[r2SCAN+SOC] MgMoPd6 [P4/mmm], neutral Mg vacancy, 32-atom cell: near-Fermi-level density of states (DOS, window half-width ≈ 0.4 eV) = 0.645 states/eV per atom
[OFR2] Y1 Zr11 [P6/mmm, No. 191], neutral zirconium vacancy defect (next to 12 Zr), cell size N_atoms = 36: near-Fermi-level density of states (DOS, window half-width ≈ 0.4 eV) = 1.276 states/eV per atom